{"compound": "amorphous In-Ga-Zn-O (In:Ga:Zn = 2:3:1)", "system": "102 O atoms, quenched, defect-free, sample ID 6", "method": "r²SCAN", "remark": "not checked against measurements; a learned potential made the glass", "initial-state ΔBE(O 1s), avg. of the 5 atoms bonded to 2 Ga + 1 Zn vs. avg. of all O [eV]": 0.18, "site-averaged O 1s binding energy shift ΔEB neglecting final-state effects for the 6 atoms with a first coordination shell of 3 Ga, relative to the overall O average [eV]": 0.35, "initial-state ΔBE(O 1s), avg. of the 19 atoms bonded to 2 In + 1 Ga vs. avg. of all O [eV]": -0.16, "initial-state ΔBE(O 1s), avg. of the 5 atoms bonded to 2 In + 2 Ga vs. avg. of all O [eV]": 0.28, "average initial-state O 1s XPS chemical shift from the overall mean binding energy for the 7 atoms coordinated to 2 In, 1 Ga and 1 Zn [eV]": 0.16, "initial-state ΔBE(O 1s), avg. of the 4 atoms bonded to 3 In + 1 Ga vs. avg. of all O [eV]": -0.27}
{"compound": "amorphous In-Ga oxide (In:Ga = 1:1)", "system": "14 O atoms (those within 4 Å of the defect) at an O vacancy (charge 0; the missing O was bonded to 3 Ga; nearest metals Ga at 1.4 Å, Ga at 1.9 Å, Ga at 2.3 Å, In at 3.4 Å and Ga at 3.7 Å)", "method": "r²SCAN", "remark": "not checked against measurements; a learned potential made the glass", "mean initial-state chemical shift in O 1s binding energy with respect to the same sites in the defect-free host [eV]": -0.12}
{"compound": "amorphous Ga-Zn oxide (Ga:Zn = 1:5)", "system": "12 non-hydroxyl O atoms (those within 4 Å of the defect) at interstitial H (charge -1; as a hydroxyl; nearest metals Zn at 2.4 Å, Zn at 2.5 Å, Zn at 2.5 Å, Zn at 2.8 Å and Zn at 3.1 Å)", "method": "r²SCAN", "remark": "not checked against measurements; a learned potential made the glass; it may ionize in a larger cell; metals trap two of the electrons, and in HSE06 such forms are almost never as stable as charge +1; without the cell's charged background, about 0.2 eV higher per unit of positive charge", "mean initial-state chemical shift in O 1s binding energy with respect to the same sites in the defect-free host [eV]": -0.06}
{"compound": "amorphous In-Ga-Zn-O (In:Ga:Zn = 1:4:1)", "system": "13 non-hydroxyl O atoms (those within 4 Å of the defect) at interstitial H (charge -1; as a hydroxyl; nearest metals Ga at 2.3 Å, Ga at 2.5 Å, Ga at 2.5 Å, Ga at 2.9 Å and In at 3.3 Å)", "method": "r²SCAN", "remark": "not checked against measurements; a learned potential made the glass; metals trap two of the electrons, and in HSE06 such forms are almost never as stable as charge +1; includes a lasting rearrangement of the glass; without the cell's charged background, about 0.2 eV higher per unit of positive charge", "mean initial-state chemical shift in O 1s binding energy with respect to the same sites in the defect-free host [eV]": 0.05}
{"compound": "amorphous In-Ga-Zn-O (In:Ga:Zn = 1:1:2)", "system": "13 non-hydroxyl O atoms (those within 4 Å of the defect) at interstitial H (charge +1; as a hydroxyl; nearest metals Ga at 2.4 Å, Zn at 2.5 Å, Ga at 2.7 Å, Zn at 2.8 Å and In at 2.9 Å)", "method": "r²SCAN", "remark": "not checked against measurements; a learned potential made the glass; without the cell's charged background, about 0.2 eV higher per unit of positive charge", "mean initial-state chemical shift in O 1s binding energy with respect to the same sites in the defect-free host [eV]": 0.19}
{"compound": "amorphous In-Ga-Zn-O (In:Ga:Zn = 3:2:1)", "system": "12 O atoms (those within 4 Å of the defect) at an O vacancy holding one H (charge +1; as H on metal; the missing O was bonded to 1 Ga and 3 Zn; nearest metals Ga at 1.8 Å, Zn at 2.1 Å, Zn at 2.4 Å, Zn at 2.5 Å and In at 3.2 Å)", "method": "r²SCAN", "remark": "not checked against measurements; a learned potential made the glass; without the cell's charged background, about 0.2 eV higher per unit of positive charge", "mean initial-state chemical shift in O 1s binding energy with respect to the same sites in the defect-free host [eV]": 0.09}
{"compound": "a-GaZnO (Ga:Zn = 1:2)", "system": "14 O atoms (those within 4 Å of the defect) at an O vacancy holding one H (charge -1; as H on metal; the missing O was bonded to 2 Ga and 1 Zn; nearest metals Zn at 1.8 Å, Ga at 1.9 Å, Ga at 2.1 Å, Zn at 2.7 Å and Ga at 3.4 Å)", "method": "r²SCAN", "remark": "not checked against measurements; a learned potential made the glass; metals trap two of the electrons, and in HSE06 such forms are almost never as stable as charge +1; without the cell's charged background, about 0.2 eV higher per unit of positive charge", "mean initial-state chemical shift in O 1s binding energy with respect to the same sites in the defect-free host [eV]": -0.08}
{"compound": "amorphous In-Ga-Zn-O (In:Ga:Zn = 1:2:1)", "system": "12 non-hydroxyl O atoms (those within 4 Å of the defect) at interstitial H (charge -1; as a hydroxyl; nearest metals Ga at 2.4 Å, Zn at 2.6 Å, In at 3.0 Å, Ga at 3.1 Å and Ga at 3.5 Å)", "method": "r²SCAN", "remark": "not checked against measurements; a learned potential made the glass; it may ionize in a larger cell; metals trap two of the electrons, and in HSE06 such forms are almost never as stable as charge +1; without the cell's charged background, about 0.2 eV higher per unit of positive charge", "mean initial-state chemical shift in O 1s binding energy with respect to the same sites in the defect-free host [eV]": -0.16}
{"compound": "a-GaZnO (Ga:Zn = 1:1)", "system": "12 O atoms (those within 4 Å of the defect) at an O vacancy (charge 0; the missing O was bonded to 1 Ga and 3 Zn; nearest metals Zn at 1.6 Å, Ga at 1.6 Å, Zn at 1.8 Å, Ga at 3.0 Å and Zn at 3.0 Å)", "method": "r²SCAN", "remark": "not checked against measurements; a learned potential made the glass", "mean initial-state chemical shift in O 1s binding energy with respect to the same sites in the defect-free host [eV]": -0.08}
{"compound": "amorphous In-Ga-Zn oxide (In:Ga:Zn = 5:1:6)", "system": "12 O atoms (those within 4 Å of the defect) at an O vacancy holding one H (charge -1; as H on metal; the missing O was bonded to 1 In and 2 Zn; nearest metals Zn at 1.9 Å, Zn at 2.0 Å, In at 2.4 Å, In at 2.7 Å and Zn at 2.8 Å)", "method": "r²SCAN", "remark": "not checked against measurements; a learned potential made the glass; metals trap two of the electrons, and in HSE06 such forms are almost never as stable as charge +1; without the cell's charged background, about 0.2 eV higher per unit of positive charge", "mean initial-state chemical shift in O 1s binding energy with respect to the same sites in the defect-free host [eV]": 0.09}
{"compound": "a-InZnO (In:Zn = 5:1)", "system": "12 O atoms (those within 4 Å of the defect) at interstitial H (charge -1; as H on metal; nearest metals In at 1.7 Å, In at 1.8 Å, In at 2.7 Å, Zn at 3.4 Å and Zn at 3.6 Å)", "method": "r²SCAN", "remark": "not checked against measurements; a learned potential made the glass; usually not the lowest form at this charge; without the cell's charged background, about 0.2 eV higher per unit of positive charge", "mean initial-state chemical shift in O 1s binding energy with respect to the same sites in the defect-free host [eV]": -0.17}
{"compound": "amorphous In-Ga oxide (In:Ga = 1:2)", "system": "15 non-hydroxyl O atoms (those within 4 Å of the defect) at interstitial H (charge +1; as a hydroxyl; nearest metals Ga at 2.4 Å, In at 2.8 Å, Ga at 2.8 Å, In at 3.0 Å and Ga at 3.1 Å)", "method": "r²SCAN", "remark": "not checked against measurements; a learned potential made the glass; without the cell's charged background, about 0.2 eV higher per unit of positive charge", "mean initial-state chemical shift in O 1s binding energy with respect to the same sites in the defect-free host [eV]": 0.09}
{"compound": "amorphous In-Ga-Zn-O (In:Ga:Zn = 2:1:1)", "system": "11 non-hydroxyl O atoms (those within 4 Å of the defect) at interstitial H (charge -1; as a hydroxyl; nearest metals Ga at 2.2 Å, Zn at 2.3 Å, In at 2.4 Å, In at 3.0 Å and In at 3.0 Å)", "method": "r²SCAN", "remark": "not checked against measurements; a learned potential made the glass; it may ionize in a larger cell; metals trap two of the electrons, and in HSE06 such forms are almost never as stable as charge +1; without the cell's charged background, about 0.2 eV higher per unit of positive charge", "mean initial-state chemical shift in O 1s binding energy with respect to the same sites in the defect-free host [eV]": 0.02}
{"compound": "a-InGaO (In:Ga = 2:1)", "system": "11 non-hydroxyl O atoms (those within 4 Å of the defect) at interstitial H (charge -1; as a hydroxyl; nearest metals Ga at 2.5 Å, In at 2.7 Å, In at 2.8 Å, In at 3.0 Å and In at 3.1 Å)", "method": "r²SCAN", "remark": "not checked against measurements; a learned potential made the glass; it may ionize in a larger cell; metals trap two of the electrons, and in HSE06 such forms are almost never as stable as charge +1; includes a lasting rearrangement of the glass; without the cell's charged background, about 0.2 eV higher per unit of positive charge", "mean initial-state chemical shift in O 1s binding energy with respect to the same sites in the defect-free host [eV]": -0.20}
{"compound": "amorphous In-Ga-Zn-O (In:Ga:Zn = 2:1:2)", "system": "14 O atoms (those within 4 Å of the defect) at an O vacancy (charge 0; the missing O was bonded to 2 Ga and 1 Zn; nearest metals Ga at 1.3 Å, Zn at 1.9 Å, Ga at 2.7 Å, Zn at 2.8 Å and In at 3.4 Å)", "method": "r²SCAN", "remark": "not checked against measurements; a learned potential made the glass; includes a lasting rearrangement of the glass", "mean initial-state chemical shift in O 1s binding energy with respect to the same sites in the defect-free host [eV]": 0.04}